Calculated properties

InAg6Al (P4/mmm) by TPSS → near-Fermi-level density of states (DOS, window half-width ≈ 0.4 eV) 0.289 states/eV per atom
FeMn2Ni6Pd3 (Amm2), neutral Mn vacancy (next to 7 Ni and 5 Pd), simulation box of 24 atoms by r²SCAN+rVV10 → near-Fermi-level density of states (DOS, window half-width ≈ 0.4 eV) 0.656 states/eV per atom, electron spin polarization in an energy window around E_F -54.83 %, net magnetic moment of the simulation cell (spin only) 28.05 μB, highest spin moment of any atom 3.867 μB
C7Si6Ta (R3m), N-on-C substitution (site 2 of 7), 14.3% N-doped by r2SCAN meta-GGA → near-Fermi-level density of states (DOS, window half-width ≈ 0.4 eV) 0.153 states/eV per atom
Pt4GaSn (P4/mmm), Cd substituting for Ga, 1 in 4 by rev-vdW-DF2 → near-Fermi-level density of states (DOS, window half-width ≈ 0.4 eV) 0.388 states/eV per atom
La2Au3ZnGa4 (P-4m2), neutral Ga vacancy (site 3 of 3), 30-atom cell by HISS → near-Fermi-level density of states (DOS, window half-width ≈ 0.4 eV) 0.396 states/eV per atom
Sc2Pd9Te (P4/mmm), P substituting for Te, 1 in 4 by GGA-PBEsol → near-Fermi-level density of states (DOS, window half-width ≈ 0.4 eV) 0.500 states/eV per atom
Ca2PRh3 (R-3m), neutral Rh vacancy, simulation box of 24 atoms by MN15-L → near-Fermi-level density of states (DOS, window half-width ≈ 0.4 eV) 0.429 states/eV per atom
Cu11Sb3 (Pm), neutral Cu vacancy (site 2 of 11), simulation box of 28 atoms by HISS → near-Fermi-level density of states (DOS, window half-width ≈ 0.4 eV) 0.193 states/eV per atom
LaPdAgSn2 (P4/nmm) by r2SCAN meta-GGA → near-Fermi-level density of states (DOS, window half-width ≈ 0.4 eV) 0.401 states/eV per atom
SnY2Zn (P-1), In-on-Sn substitution, 1 of 8 replaced by DFT-LDA → near-Fermi-level density of states (DOS, window half-width ≈ 0.4 eV) 0.973 states/eV per atom
Pt3RuSi4Zr2 (P-4m2) by AM05 → near-Fermi-level density of states (DOS, window half-width ≈ 0.4 eV) 0.341 states/eV per atom
TiIrSi (Pnma), neutral Ti-on-Ir antisite, 24-atom cell by revTPSS (remark: doubtful: the average over energy may be far from the value at the Fermi level itself, and can even change the other way) → near-Fermi-level density of states (DOS, window half-width ≈ 0.4 eV) 0.637 states/eV per atom
Hf3AuCu2Zn3 (P31m), neutral Cu vacancy, 27-atom cell by GGA-PBEsol → near-Fermi-level density of states (DOS, window half-width ≈ 0.4 eV) 0.659 states/eV per atom
Sc8Sn3Bi (I4mm) by GAM → near-Fermi-level density of states (DOS, window half-width ≈ 0.4 eV) 0.980 states/eV per atom
BaMgAg2In2 (C2/m) by r²SCAN-L → near-Fermi-level density of states (DOS, window half-width ≈ 0.4 eV) 0.507 states/eV per atom
CoCuMo2Nb2Ti2 (P-4m2) by optB88-vdW → near-Fermi-level density of states (DOS, window half-width ≈ 0.4 eV) 0.889 states/eV per atom